Formula  Case  Method  Remark  Result
bare Si0.5Ge0.5(100), with buckled dimers (p(2×2))  one impact of a neutral 35 eV Ar atom, incident along the normal, aimed at a point 0.1 Å from the highest Si atom, on a line that passes 0.10 Å from Si 0.9 Å below the top and 1.97 Å from Ge 3.1 Å below the top, slab at 0 K, depths below the host's highest atom, negative above it  r2SCAN molecular dynamics  the slab is thin for this impact; one trajectory, not a mean  depth z of the projectile 1 fs into the simulation -3.02 Å; depth z of the projectile 6 fs into the simulation -2.37 Å; depth z of the projectile 11 fs into the simulation -1.72 Å; depth z of the projectile 16.1 fs into the simulation -1.07 Å; depth z of the projectile 21.7 fs into the simulation -0.44 Å; depth z of the projectile 23 fs into the simulation -0.32 Å
F/Si(100)-(2×1) (two F per dimer, one on each atom)  one impact of a neutral 25 eV Cl atom, θ_i = 0°, b = 1.31 Å from Si at −2.5 Å and 0.63 Å from Si at −3.9 Å relative to the top, T_slab = 0 K, depth positive below the host's top atom and negative above  r2SCAN molecular dynamics  one trajectory, not a mean  depth z of the projectile 0.8 fs into the simulation -3.98 Å; depth z of the projectile 6.2 fs into the simulation -3.35 Å; depth z of the projectile 11.6 fs into the simulation -2.72 Å; depth z of the projectile 17 fs into the simulation -2.09 Å; depth z of the projectile 22.4 fs into the simulation -1.46 Å; depth z of the projectile 27.9 fs into the simulation -0.83 Å